LAK on r²SCAN geometries gives a Ga atom (bonded to 5 O; to 4 O without the defect; 2.43 Å from the defect) at interstitial H (charge +1; as a hydroxyl; nearest metals Ga at 2.4 Å, Zn at 2.5 Å, Zn at 2.6 Å, Ga at 2.7 Å and Ga at 3.0 Å) in amorphous gallium zinc oxide with an atomic Ga:Zn ratio of 2:1 (remark: such values missed their lab check; a learned potential made the glass; includes a lasting rearrangement of the glass) a ⁷¹Ga quadrupole coupling C_Q (eQV_zz/h) of 25.8 MHz.
DFT-r2SCAN predicts that a Ga atom (bonded to 4 O; to 5 O without the defect; 2.16 Å from the defect) at an O vacancy (charge 0; the missing O was bonded to 3 Ga; nearest metals Ga at 1.9 Å, Ga at 2.2 Å, Ga at 2.4 Å, Ga at 2.6 Å and Ga at 3.9 Å) in amorphous In-Ga oxide (In:Ga = 1:5) (remark: such values missed their lab check; a learned potential made the glass) has a ⁷¹Ga quadrupole coupling C_Q (eQV_zz/h) of -14.3 MHz and a η (EFG) of 0.76.
r²SCAN with semicore states predicts that a Ga atom (bonded to 4 O at 1.84 to 1.90 Å) (the lower in coupling of 2 such) in amorphous Ga-Zn oxide (Ga:Zn = 5:1) (defect-free, quenched sample 7) (remark: such values missed their lab check; a learned potential made the glass; the sign means little, as η is near 1) has a ⁷¹Ga quadrupole coupling C_Q (eQV_zz/h) of 15.9 MHz.
LAK on r²SCAN geometries predicts that a Ga atom (bonded to 4 O; 3.70 Å from the defect) at an O vacancy holding two H (charge +2; as one H on metal and a hydroxyl; the missing O was bonded to 4 Zn; nearest metals Zn at 1.8 Å, Zn at 2.1 Å, Zn at 2.7 Å, Zn at 2.9 Å and Ga at 3.5 Å) in a-In–Ga–Zn–O with cation ratio In:Ga:Zn = 1:3:6 (remark: such values missed their lab check; a learned potential made the glass; the sign means little, as η is near 1) has a ⁷¹Ga quadrupole coupling C_Q (eQV_zz/h) of 11.0 MHz.
LAK on r²SCAN geometries predicts that a Ga atom (bonded to 4 O at 1.81 to 1.92 Å) in a-In–Ga–Zn–O with cation ratio In:Ga:Zn = 1:2:1 (quenched structure 5, no defects) (remark: such values missed their lab check; a learned potential made the glass) has a ⁷¹Ga quadrupole coupling C_Q (eQV_zz/h) of -12.1 MHz.
LAK on r²SCAN geometries gives a Ga atom (bonded to 5 O; to 4 O without the defect; 3.45 Å from the defect) at an O vacancy holding two H (charge +2; as one H on metal and a hydroxyl; the missing O was bonded to 2 In and 1 Ga; nearest metals Ga at 1.9 Å, In at 2.3 Å, In at 2.4 Å, In at 3.4 Å and Ga at 3.5 Å) in amorphous indium gallium oxide with an atomic In:Ga ratio of 1:2 (remark: such values missed their lab check; a learned potential made the glass; includes a lasting rearrangement of the glass) a ⁷¹Ga quadrupole coupling C_Q (eQV_zz/h) of -12.2 MHz.
DFT-r2SCAN gives a Ga atom (bonded to 5 O; 3.02 Å from the defect) at an O vacancy holding two H (charge 0; as two H on metals; the missing O was bonded to 1 In and 2 Ga; nearest metals Ga at 1.9 Å, Ga at 2.0 Å, In at 2.5 Å, In at 3.1 Å and In at 3.3 Å) in amorphous indium gallium oxide with an atomic In:Ga ratio of 2:1 (remark: such values missed their lab check; a learned potential made the glass; the sign means little, as η is near 1) a ⁷¹Ga quadrupole coupling C_Q (eQV_zz/h) of 14.5 MHz and a η (EFG) of 0.94.
HSE06 on r²SCAN geometries gives a Ga atom (bonded to 4 O; 3.78 Å from the defect) at an O vacancy (charge 0; the missing O was bonded to 1 Ga and 3 Zn; nearest metals Zn at 1.5 Å, Zn at 1.6 Å, Zn at 1.9 Å, Ga at 1.9 Å and Zn at 3.7 Å) in amorphous gallium zinc oxide with an atomic Ga:Zn ratio of 1:1 (remark: such values missed their lab check; a learned potential made the glass) a ⁷¹Ga quadrupole coupling C_Q (eQV_zz/h) of -13.0 MHz.
HSE06 on r²SCAN geometries predicts that a Ga atom (bonded to 4 O; 2.77 Å from the defect) at interstitial H (charge +1; as a hydroxyl; nearest metals Zn at 2.3 Å, Zn at 2.5 Å, Zn at 2.5 Å, Zn at 2.6 Å and Ga at 2.8 Å) in a-In–Ga–Zn–O with cation ratio In:Ga:Zn = 2:1:3 (remark: such values missed their lab check; a learned potential made the glass) has a ⁷¹Ga quadrupole coupling C_Q (eQV_zz/h) of 17.5 MHz.
DFT-r2SCAN gives a Ga atom (bonded to 5 O; 3.14 Å from the defect) at an O vacancy holding two H (charge 0; as two H on metals; the missing O was bonded to 3 Ga; nearest metals Ga at 1.6 Å, Ga at 2.0 Å, Ga at 2.1 Å, Ga at 3.0 Å and Ga at 3.6 Å) in amorphous-phase Ga2O3 (remark: such values missed their lab check; a learned potential made the glass) a ⁷¹Ga quadrupole coupling C_Q (eQV_zz/h) of 19.3 MHz and a η (EFG) of 0.59.
DFT-r2SCAN gives a Ga atom (bonded to 4 O; 3.51 Å from the defect) at interstitial H (charge -1; as H on metal; nearest metals In at 1.8 Å, In at 1.9 Å, In at 3.1 Å, In at 3.3 Å and Ga at 3.4 Å) in amorphous In-Ga-Zn oxide (In:Ga:Zn = 3:1:1) (remark: such values missed their lab check; a learned potential made the glass; usually not the lowest form at this charge) a ⁷¹Ga quadrupole coupling C_Q (eQV_zz/h) of 13.7 MHz and a η (EFG) of 0.68.
HSE06 on r²SCAN geometries gives a Ga atom (bonded to 4 O; 3.36 Å from the defect) at an O vacancy (charge 0; the missing O was bonded to 2 In and 2 Ga; nearest metals Ga at 1.8 Å, In at 1.9 Å, Ga at 2.4 Å, In at 2.6 Å and Ga at 3.4 Å) in reduced-density amorphous InGaZnO4 (ρ = 5.53 g cm⁻³) (remark: such values missed their lab check; a learned potential made the glass) a ⁷¹Ga quadrupole coupling C_Q (eQV_zz/h) of -20.0 MHz.
r²SCAN with semicore states gives a Ga atom (bonded to 4 O at 1.85 to 1.90 Å) in a-In–Ga–Zn–O with cation ratio In:Ga:Zn = 1:4:1 (quenched structure 5, no defects) (remark: such values missed their lab check; a learned potential made the glass; the sign means little, as η is near 1) a ⁷¹Ga quadrupole coupling C_Q (eQV_zz/h) of 14.5 MHz.
DFT-r2SCAN gives a Ga atom (neighbours O at 1.84, 1.85 and 1.85 Å; H at 1.56 Å; nearest metal Ga at 2.96 Å; 1.56 Å from the defect) at interstitial H (charge -1; as H on metal; nearest metals Ga at 1.6 Å, Zn at 1.8 Å, Ga at 3.1 Å, In at 3.2 Å and Ga at 3.3 Å) in a-In–Ga–Zn–O with cation ratio In:Ga:Zn = 1:3:2 (remark: such values missed their lab check; a learned potential made the glass; usually not the lowest form at this charge; the sign means little, as η is near 1) a ⁷¹Ga quadrupole coupling C_Q (eQV_zz/h) of 22.2 MHz and a η (EFG) of 0.92.
r²SCAN with semicore states predicts that a Ga atom (bonded to 4 O at 1.82 to 1.88 Å) in amorphous In-Ga-Zn oxide (In:Ga:Zn = 5:1:3) (defect-free, quenched sample 5) (remark: such values missed their lab check; a learned potential made the glass) has a ⁷¹Ga quadrupole coupling C_Q (eQV_zz/h) of -10.1 MHz.
DFT-r2SCAN gives a Ga atom (bonded to 6 O; 3.48 Å from the defect) at interstitial H (charge -1; as H on metal; nearest metals In at 1.8 Å, In at 2.1 Å, In at 3.1 Å, Ga at 3.3 Å and Ga at 3.3 Å) in amorphous indium gallium oxide with an atomic In:Ga ratio of 1:1 (remark: such values missed their lab check; a learned potential made the glass; usually not the lowest form at this charge; includes a lasting rearrangement of the glass) a ⁷¹Ga quadrupole coupling C_Q (eQV_zz/h) of -16.3 MHz and a η (EFG) of 0.14.